DFT-LDA run on WMoS4 (space group Amm2) finished: energy of formation = -1.15 eV per atom
HSE run on Ba4Mg3Zn (space group P4/mmm) finished: computed band gap = 0.00 eV